Calculated properties

Si(100)-(2×1), with one H on each dimer atom, after adding 5.1 HF per nm², one impact of a neutral 25 eV Ar atom, incident along the normal, aimed at a point 0.1 Å from the highest Si atom, on a line that passes 1.17 Å from H 1.0 Å above the top and 1.29 Å from H 0.5 Å above the top, slab at 0 K, depths below the host's highest atom, negative above it | r²SCAN molecular dynamics (remark: one trajectory, not a mean) | net potential-energy increase ΔE_p after 60.7 fs: 8.68 eV | net potential-energy increase ΔE_p after 100.8 fs: 17.62 eV | net potential-energy increase ΔE_p after 181.4 fs: 13.93 eV | net potential-energy increase ΔE_p after 262.3 fs: 13.39 eV | net potential-energy increase ΔE_p after 302.6 fs: 11.00 eV | net potential-energy increase ΔE_p after 384 fs: 11.80 eV
surface obtained by adding 21.5 F atoms per nm² to bare Mo(110), recoil ejection of F from the surface, 0.84 nm² slab at 0 K, outermost F with 1 bond to substrate Mo, launched at 5.745 eV along the outward normal, single run | r²SCAN molecular dynamics | net potential-energy increase ΔE_p after 7.48 fs: 1.78 eV | net potential-energy increase ΔE_p after 17.17 fs: 3.55 eV | net potential-energy increase ΔE_p after 30.45 fs: 4.45 eV | net potential-energy increase ΔE_p after 44.56 fs: 4.65 eV